Computed values

0.25 ML O(fcc)/Ir(111)-(2×2), surface Ir atom (bonded to 9 Ir, and to O of the adsorbate; 1.2 Å below the adsorbate-free surface's top heavy atom; one of 3 alike) beside intact adsorbed Ti(OMe)4, coverage 0.98 per nm² by PBEsol ΔSCF on r2SCAN+rVV10 geometries (remark: its lab check passed, but had no case like this; a bond of the surface opens) => Ir 4f7/2 binding energy (referenced to the Fermi level, calibrated to one measured line) 60.77 eV, XPS chemical shift of Ir 4f7/2 from the substrate component -0.04 eV